Calculated properties

Compound  Symmetry  Theory  Result
Ti2Ta4In3C3  C2/c  r2SCAN meta-GGA  number of 3d electrons per titanium atom in filled states 2.9; mean energy of the filled titanium 3d states measured from the Fermi level -2.57 eV; number of 5d electrons per tantalum atom in filled states 3.9; mean energy of the filled tantalum 5d states measured from the Fermi level -3.43 eV; number of 5s electrons per indium atom in filled states 1.1; mean energy of the filled indium 5s states measured from the Fermi level -6.17 eV
Y4RhBi  P2_1/m  r2SCAN meta-GGA  number of 6p electrons per bismuth atom in filled states 3.9; mean energy of the filled bismuth 6p states measured from the Fermi level -2.86 eV
La2Ir4GaAs3  P-4m2  r2SCAN meta-GGA  number of 4p electrons per arsenic atom in filled states 3.4; mean energy of the filled arsenic 4p states measured from the Fermi level -4.99 eV
La2MgS4  Pnma  r²SCAN+rVV10  number of 5d electrons per lanthanum atom in filled states 1.7; number of 4f electrons per lanthanum atom in filled states 0.2; band center ε_4f − E_VBM of occupied La states -0.71 eV; number of 3p electrons per sulfur atom in filled states 4.9; band center ε_3p − E_VBM of occupied S states -1.16 eV
UIr2Si2  I4/mmm  r2SCAN meta-GGA  number of 3p electrons per silicon atom in filled states 2.7; mean energy of the filled silicon 3p states measured from the Fermi level -4.74 eV
Heusler YbAu2In  -  r2SCAN meta-GGA  number of 5d electrons per ytterbium atom in filled states 2.1; mean energy of the filled ytterbium 5d states measured from the Fermi level -3.73 eV; number of 4f electrons per ytterbium atom in filled states 13.7; mean energy of the filled ytterbium 4f states measured from the Fermi level -0.30 eV; number of 5d electrons per gold atom in filled states 9.6; mean energy of the filled gold 5d states measured from the Fermi level -4.77 eV
YCmV2O8  I-4m2  r2SCAN meta-GGA  number of 3d electrons per vanadium atom in filled states 2.9; band center ε_3d − E_VBM of occupied V states -3.81 eV; number of 2p electrons per oxygen atom in filled states 4.8; band center ε_2p − E_VBM of occupied O states -2.78 eV
YScMn2Si2  P4mm  r2SCAN meta-GGA  number of 4d electrons per yttrium atom in filled states 2.3; mean energy of the filled yttrium 4d states measured from the Fermi level -2.25 eV; number of 3d electrons per scandium atom in filled states 1.8; mean energy of the filled scandium 3d states measured from the Fermi level -1.76 eV; number of 3d electrons per manganese atom in filled states 5.6; mean energy of the filled manganese 3d states measured from the Fermi level -3.15 eV
MgIrGa  I4mm  r2SCAN meta-GGA  number of 5d electrons per iridium atom in filled states 8.3; mean energy of the filled iridium 5d states measured from the Fermi level -3.17 eV; number of 4s electrons per gallium atom in filled states 1.3; mean energy of the filled gallium 4s states measured from the Fermi level -7.15 eV; number of 4p electrons per gallium atom in filled states 2.6; mean energy of the filled gallium 4p states measured from the Fermi level -4.05 eV
La5YSn3  P63/mcm  r2SCAN meta-GGA  number of 5s electrons per tin atom in filled states 1.3; mean energy of the filled tin 5s states measured from the Fermi level -7.11 eV; number of 5p electrons per tin atom in filled states 2.9; mean energy of the filled tin 5p states measured from the Fermi level -1.85 eV
Rh2CuIn  P4/mmm  r2SCAN meta-GGA  number of 5p electrons per indium atom in filled states 2.1; mean energy of the filled indium 5p states measured from the Fermi level -3.78 eV
Sc2FeIrGa4  Amm2  r2SCAN meta-GGA  number of 3d electrons per scandium atom in filled states 1.8; mean energy of the filled scandium 3d states measured from the Fermi level -2.06 eV; number of 3d electrons per iron atom in filled states 6.7; mean energy of the filled iron 3d states measured from the Fermi level -2.58 eV; number of 5d electrons per iridium atom in filled states 8.1; mean energy of the filled iridium 5d states measured from the Fermi level -2.91 eV
B20 NiSi  -  r2SCAN meta-GGA  number of 3d electrons per nickel atom in filled states 8.9; mean energy of the filled nickel 3d states measured from the Fermi level -3.40 eV; number of 3p electrons per silicon atom in filled states 2.9; mean energy of the filled silicon 3p states measured from the Fermi level -6.08 eV
FeGaRuO6  P-31c  r²SCAN+U  number of 4d electrons per ruthenium atom in filled states 5.4; mean energy of the filled ruthenium 4d states measured from the Fermi level -4.70 eV; number of 2p electrons per oxygen atom in filled states 4.9; mean energy of the filled oxygen 2p states measured from the Fermi level -3.26 eV
C36H28CuN2O2  P-1  r²SCAN+rVV10  number of 2p electrons per nitrogen atom in filled states 3.6; band center ε_2p − E_VBM of occupied N states -5.35 eV; number of 1s electrons per hydrogen atom in filled states 0.7; band center ε_1s − E_VBM of occupied H states -6.18 eV; number of 3d electrons per copper atom in filled states 9.3; band center ε_3d − E_VBM of occupied Cu states -2.76 eV
NaY(BH4)4  Cmcm  r2SCAN meta-GGA  number of 4d electrons per yttrium atom in filled states 1.6; band center ε_4d − E_VBM of occupied Y states -1.83 eV; number of 2p electrons per boron atom in filled states 2.7; band center ε_2p − E_VBM of occupied B states -0.89 eV; number of 1s electrons per hydrogen atom in filled states 0.9; band center ε_1s − E_VBM of occupied H states -2.04 eV
BiMnO(PO4)  P-1  r²SCAN+U  number of 3p electrons per phosphorus atom in filled states 1.0; band center ε_3p − E_VBM of occupied P states -6.22 eV; number of 2p electrons per oxygen atom in filled states 5.1; band center ε_2p − E_VBM of occupied O states -3.87 eV
Sc4SiTe3  P2/c  r2SCAN meta-GGA  number of 5p electrons per tellurium atom in filled states 4.7; mean energy of the filled tellurium 5p states measured from the Fermi level -4.09 eV
ilmenite-type MnGeO3  R-3  r²SCAN+U  number of 3d electrons per manganese atom in filled states 5.2; band center ε_3d − E_VBM of occupied Mn states -2.31 eV; number of 4s electrons per germanium atom in filled states 0.6; band center ε_4s − E_VBM of occupied Ge states -8.59 eV; number of 4p electrons per germanium atom in filled states 0.9; band center ε_4p − E_VBM of occupied Ge states -5.60 eV
Ba2MnSbSe5  Cmc2_1  r²SCAN+rVV10  number of 5p electrons per barium atom in filled states 6.0; mean energy of the filled barium 5p states measured from the Fermi level -12.51 eV; number of 3d electrons per manganese atom in filled states 5.3; mean energy of the filled manganese 3d states measured from the Fermi level -2.93 eV; number of 5s electrons per antimony atom in filled states 1.9; mean energy of the filled antimony 5s states measured from the Fermi level -8.24 eV
MgMnRh4Ga2  P4/mmm  r2SCAN meta-GGA  number of 3d electrons per manganese atom in filled states 5.5; mean energy of the filled manganese 3d states measured from the Fermi level -2.87 eV; number of 4d electrons per rhodium atom in filled states 8.5; mean energy of the filled rhodium 4d states measured from the Fermi level -2.55 eV; number of 4s electrons per gallium atom in filled states 1.2; mean energy of the filled gallium 4s states measured from the Fermi level -7.28 eV
Y2NiIn3  Pmm2  r2SCAN meta-GGA  number of 4d electrons per yttrium atom in filled states 2.1; mean energy of the filled yttrium 4d states measured from the Fermi level -2.15 eV; number of 3d electrons per nickel atom in filled states 8.9; mean energy of the filled nickel 3d states measured from the Fermi level -1.57 eV; number of 5s electrons per indium atom in filled states 1.1; mean energy of the filled indium 5s states measured from the Fermi level -6.19 eV
Ti2GeH  I4/mcm  r2SCAN meta-GGA  number of 3d electrons per titanium atom in filled states 3.0; mean energy of the filled titanium 3d states measured from the Fermi level -1.86 eV; number of 4s electrons per germanium atom in filled states 1.3; mean energy of the filled germanium 4s states measured from the Fermi level -9.45 eV; number of 4p electrons per germanium atom in filled states 3.1; mean energy of the filled germanium 4p states measured from the Fermi level -3.53 eV
La3Pd2PtSn3  P-62m  r2SCAN meta-GGA  number of 5d electrons per platinum atom in filled states 8.9; mean energy of the filled platinum 5d states measured from the Fermi level -3.91 eV; number of 5s electrons per tin atom in filled states 1.4; mean energy of the filled tin 5s states measured from the Fermi level -7.76 eV; number of 5p electrons per tin atom in filled states 2.7; mean energy of the filled tin 5p states measured from the Fermi level -2.85 eV
BaAg2Ga2  P4/nmm  r2SCAN meta-GGA  number of 4p electrons per gallium atom in filled states 2.5; mean energy of the filled gallium 4p states measured from the Fermi level -2.19 eV
Pd2Be  I4/mmm  r2SCAN meta-GGA  number of 4d electrons per palladium atom in filled states 9.3; mean energy of the filled palladium 4d states measured from the Fermi level -3.03 eV
CaAl9ZrO15(BO3)  P63/m  r2SCAN meta-GGA  number of 2p electrons per oxygen atom in filled states 5.1; band center ε_2p − E_VBM of occupied O states -2.45 eV
NiRhAuSn  F-43m  r2SCAN meta-GGA  number of 5s electrons per tin atom in filled states 1.4; mean energy of the filled tin 5s states measured from the Fermi level -8.51 eV; number of 5p electrons per tin atom in filled states 2.8; mean energy of the filled tin 5p states measured from the Fermi level -4.35 eV
MgPt2Au8  C2/m  r2SCAN meta-GGA  number of 5d electrons per platinum atom in filled states 9.2; mean energy of the filled platinum 5d states measured from the Fermi level -2.57 eV; number of 5d electrons per gold atom in filled states 9.8; mean energy of the filled gold 5d states measured from the Fermi level -4.52 eV
Mn3Ir  Pmmn  r2SCAN meta-GGA  number of 3d electrons per manganese atom in filled states 5.6; mean energy of the filled manganese 3d states measured from the Fermi level -3.25 eV; number of 5d electrons per iridium atom in filled states 8.2; mean energy of the filled iridium 5d states measured from the Fermi level -3.14 eV
Ni5Cu2Ga  I4/mmm  r2SCAN meta-GGA  number of 3d electrons per nickel atom in filled states 8.9; mean energy of the filled nickel 3d states measured from the Fermi level -1.89 eV; number of 3d electrons per copper atom in filled states 9.7; mean energy of the filled copper 3d states measured from the Fermi level -2.93 eV; number of 4s electrons per gallium atom in filled states 1.3; mean energy of the filled gallium 4s states measured from the Fermi level -7.67 eV
Cu2C5NH4SCl  Pc  r2SCAN meta-GGA  number of 2p electrons per carbon atom in filled states 2.6; band center ε_2p − E_VBM of occupied C states -6.30 eV; number of 3p electrons per sulfur atom in filled states 4.5; band center ε_3p − E_VBM of occupied S states -4.73 eV; number of 3p electrons per chlorine atom in filled states 5.6; band center ε_3p − E_VBM of occupied Cl states -4.19 eV